First-principles data

## fluorinated (-111) face of monoclinic-phase HfO2 carrying 18.3 fluorine atoms per square nanometer, O atom (bonded to C, and to Hf of the surface) of intact adsorbed CF3COOH, coverage 0.76 per nm²
r2SCAN on r2SCAN+rVV10 geometries results
remark: the surface is metastable, as it has a lower form; a bond of the surface opens
Bader charge on O in the ground state: -1.23 e
net Bader charge of the core-ionized oxygen atom, core-hole charge included: -0.71 e
increase in the adsorbate's Bader electron population with the core hole (an overestimate of the charge transfer): 0.14

## hydroxyl-terminated α-Al2O3(0001) at a bridging OH coverage of 15.3 nm⁻², surface O atom (bonded to 2 Al, and to Sb of the adsorbate; accepting an H bond from O; 0.1 Å above the adsorbate-free surface's top heavy atom) beside the adsorbed product of the step O-H* + Sb(NMe2)3 → O-Sb(NMe2)2* + HNMe2, coverage 0.73 per nm²
r2SCAN on r2SCAN+rVV10 geometries results
remark: the product may have lower forms
Bader charge on O in the ground state: -1.45 e